First-principles data

When a bilayer of GaSe-type GaInS2 (S-Ga-In-S from the bottom) on SnSe2 in AbC AbbA stacking (sites labeled bottom to top, uppercase for anions and lowercase for cations, strained to the same lattice parameter) is calculated with r²SCAN+rVV10 (remark: not checked against measurements), the interlayer spacing between the facing atomic planes is 3.130 Å, the electrostatic potential step (vacuum above minus below) is -325.5 mV, the interlayer shear mode of rigid layers is 15.3 cm-1, the interlayer breathing mode of rigid layers is 26.5 cm-1 and the electron transfer from the lower layer to the upper is -0.50 ×10¹² cm⁻².

When a bilayer of GaSe-type Ga2SSe (S-Ga-Ga-Se from the bottom) on H-MoTe2 in AbA BaaB stacking (sites labeled bottom to top, uppercase for anions and lowercase for cations, strained to the same lattice parameter) is calculated with rev-vdW-DF2 (remark: not checked against measurements; sensitive to the choice of valence shells), the interlayer spacing between the facing atomic planes is 3.311 Å.

When the AbA–BcB stacking of bilayer WSSe with its S-W-Se sheets in S-to-S contact (ε_biaxial = -4%, registry given bottom first, anions in caps) is calculated with rev-vdW-DF2 (remark: not checked against measurements; sensitive to the choice of valence shells), the interlayer spacing between the facing atomic planes is 3.068 Å.

When a bilayer of PtSSe (Se-Pt-S from the bottom) on PtSSe (S-Pt-Se from the bottom) in AbC AbC stacking (stacking listed bottom to top, anions in uppercase) is calculated with r²SCAN+rVV10 (remark: not checked against measurements), the interlayer spacing between the facing atomic planes is 3.080 Å, the interlayer shear mode of rigid layers is 16.0 cm-1 and the interlayer breathing mode of rigid layers is 22.1 cm-1.